compound, symmetry, system, functional, remark, net magnetic moment [μB per atom]
TaWCo6, P4/mmm, -2.4% uniaxial strain along [110], DFT-PBEsol, doubtful, 0.0
tetragonal Fe₂TeSe, "P4mm, tetragonal", -, rVV10, not the ground state, 0.2
rhombohedral TiCrI₆, "R3, rhombohedral", -, B3LYP, -, 0.5
RuNiF₆, -, atomically thin sheet, LAK, not the ground state, 0.5
tetragonal Fe₂Co₂Pd, "I4mm, tetragonal", "ε_biax = +2.25% in the (100) plane, all other strains zero", DFT (LDA), -, 1.8
trigonal LiCuVF₆, "P321, trigonal", -, PBE+U, -, 0.1
trigonal TiSn, "P3̄m1, trigonal", -, DFT-PBEsol, -, 0.5
MnZn3, Pm-3m, -, DFT (LDA), not the ground state, 0.5
trigonal VSe₂, "P3̄m1, trigonal", -, DFT (LDA), doubtful, 0.0
tetragonal ScTaFe₃Pt₃, "P4̄m2, tetragonal", under biaxial strain of +1% in the (001) plane, AM05, -, 0.7
trigonal VSn₂S₆, "P3̄m1, trigonal", -, DFT-PBEsol, -, 0.1
D03 Fe₃Ga, -, under 5 GPa pressure, DFT (LDA), -, 1.4